DFT (r2SCAN) predicts that monoclinic Sc₂Se₂S (space group No. 12) has a lattice thermal conductivity in its best direction at 300 K by the Boltzmann equation in r2SCAN of 4.52 W/(m K) and a share of the lattice thermal conductivity in r2SCAN at 300 K that is left in grains of 50 nm of 57.9 %.
DFT (r2SCAN) gives rhombohedral EuGd₃S₄ (space group No. 166) (temperature: 300) (remark: without scattering by electrons or spins; metallic, and in good metals electrons carry most of the heat; the lattice part leaves out scattering by electrons, so may be too high) a lattice thermal conductivity in its best direction at 300 K by the Boltzmann equation in r2SCAN of 60.80 W/(m K), a mean lattice thermal conductivity with one isotope of each element at 300 K by the Boltzmann equation in r2SCAN of 66.50 W/(m K), a lattice thermal conductivity along a at 300 K by the Boltzmann equation in r2SCAN of 60.80 W/(m K), a lattice thermal conductivity along b at 300 K by the Boltzmann equation in r2SCAN of 60.80 W/(m K) and a lattice thermal conductivity along c at 300 K by the Boltzmann equation in r2SCAN of 59.41 W/(m K).
DFT (r2SCAN) gives Sr3P4 (space group Fdd2) (temperature: 300) a lattice thermal conductivity in its best direction at 300 K by the Boltzmann equation in r2SCAN of 2.57 W/(m K), a mean lattice thermal conductivity with one isotope of each element at 300 K by the Boltzmann equation in r2SCAN of 2.31 W/(m K), a share of the heat-carrying phonons' scattering that is by four-phonon collisions at 300 K by the Boltzmann equation in r2SCAN of 7.5 %, a free path beyond which half of the heat is carried at 300 K by the Boltzmann equation in r2SCAN of 40.7 nm, a lattice thermal conductivity along a at 300 K by the Boltzmann equation in r2SCAN of 2.33 W/(m K) and a lattice thermal conductivity along b at 300 K by the Boltzmann equation in r2SCAN of 2.01 W/(m K).
r2SCAN+rVV10 gives P2Se3 (space group P21/c) a lattice thermal conductivity in its best direction at 300 K by the Boltzmann equation in r2SCAN of 5.62 W/(m K).
DFT (r2SCAN) predicts that Li2MgGeO4 (space group Pc) has a lattice thermal conductivity in its best direction at 300 K by the Boltzmann equation in r2SCAN of 17.27 W/(m K).
r2SCAN+rVV10 predicts that tetragonal CaZnSn₂As₄ (space group No. 82) has a lattice thermal conductivity in its best direction at 300 K by the Boltzmann equation in r2SCAN of 1.67 W/(m K).
r2SCAN+rVV10 predicts that monoclinic Ca₃Al₂P₄ (space group No. 15) has a lattice thermal conductivity in its best direction at 300 K by the Boltzmann equation in r2SCAN of 3.58 W/(m K).
r2SCAN+rVV10 gives triclinic RuMo₂Se₄ (space group No. 2) a lattice thermal conductivity in its best direction at 300 K by the Boltzmann equation in r2SCAN of 11.15 W/(m K).
DFT (r2SCAN) predicts that MgSO4 (space group Cmcm) has a lattice thermal conductivity in its best direction at 300 K by the Boltzmann equation in r2SCAN of 12.66 W/(m K).
DFT (r2SCAN) gives cubic La₃Au₃Bi₄ (space group No. 220) a lattice thermal conductivity in its best direction at 300 K by the Boltzmann equation in r2SCAN of 1.32 W/(m K).
DFT (r2SCAN) gives LuScO3 (space group P63cm) a lattice thermal conductivity in its best direction at 300 K by the Boltzmann equation in r2SCAN of 9.25 W/(m K).
DFT (r2SCAN) gives orthorhombic RuGa₂ (space group No. 70) a lattice thermal conductivity in its best direction at 300 K by the Boltzmann equation in r2SCAN of 10.39 W/(m K) and a rise in the lattice thermal conductivity in r2SCAN at 300 K with one isotope of each element of 2.8 %.
DFT (r2SCAN) gives monoclinic PbTi₂O₆ (space group No. 12) a lattice thermal conductivity in its best direction at 300 K by the Boltzmann equation in r2SCAN of 7.17 W/(m K).
DFT (r2SCAN) predicts that tetragonal Al₂SiS (space group No. 122) has a lattice thermal conductivity in its best direction at 300 K by the Boltzmann equation in r2SCAN of 24.14 W/(m K).
DFT (r2SCAN) predicts that chalcopyrite zinc tin phosphide has a lattice thermal conductivity in its best direction at 300 K by the Boltzmann equation in r2SCAN of 39.14 W/(m K).
DFT (r2SCAN) gives rhombohedral CdGa₄Sb₄Se (space group No. 160) a lattice thermal conductivity in its best direction at 300 K by the Boltzmann equation in r2SCAN of 12.86 W/(m K).